DFT results

At the r2SCAN with HSE06 band edges level, a N-for-O substitution in Bi14O36Se5 (space group C2) (Wyckoff 4c, x = 0.19, y = 0.76, z = 0.95) shows a 300 K emission peak width (FWHM) for capture of a CBM electron by the 0 charge state of 0.55 eV.